First-principles data

Within r²SCAN+rVV10 with HSE06 band edges, an oxygen-on-selenium substitution (OSe) in alpha-diarsenic triselenide (4e site, 2 × As at avg. 2.41 Å, all Δμ = 0 vs. the pure elements) (remark: a lower state may be missing; not checked against measurements) is found to have a defect formation energy E^f for a mid-gap Fermi level of -1.50 eV and a favoured charge state with the Fermi energy at the middle of the band gap of 0.00 e. SiH2Cl2 adsorbed on the Mo(110) surface was studied in detailed balance with unit sticking on RPBE//rev-vdW-DF2 (remark: the same calculation in rev-vdW-DF2 missed its lab check on binding energies; some starts fell apart, so it may be short-lived), where its log10 of the rate constant for desorption in s⁻¹ at 200 °C equals -0.8, its log10 of the rate constant for desorption in s⁻¹ at 300 °C equals 2.2 and its log10 of the rate constant for desorption in s⁻¹ at 400 °C equals 4.3. Within LAK on r²SCAN+rVV10 geometries, 2H-MoSe2 (P63/mmc) containing 2.0×10²¹ cm⁻³ substitutional Ta_Mo defects (12.5% of Mo sites) (periodically doped bulk layered solid, neutral dopants, cell held at the pristine r2SCAN+rVV10 size and shape, no spin-orbit interaction) (remark: the same calculation in HSE06 missed its lab check) is found to have a calculated doping-induced change in the separation of the host-like conduction and valence band edges of -0.090 eV. A Ga atom (bonded to 4 O; to 5 O without the defect; 2.14 Å from the defect) at an O vacancy holding one H (charge +1; as H on metal; the missing O was bonded to 1 In and 2 Ga; nearest metals Ga at 2.1 Å, Ga at 2.4 Å, In at 2.7 Å, Zn at 3.2 Å and Zn at 3.2 Å) in amorphous indium gallium zinc oxide with an atomic ratio of In:Ga:Zn = 2:1:2 was studied in HSE06 on r²SCAN geometries (remark: such values missed their lab check; a learned potential made the glass), where its C_Q (e²qQ/h) of ⁷¹Ga equals 14.9 MHz.